First-principles data

crystal & case & functional & work function Φ [eV] \\
\hline
ZrSe3 & P substituting for Se (4-fold site) in a sheet, 1 in 24 & DFT (PBE) & 5.33 \\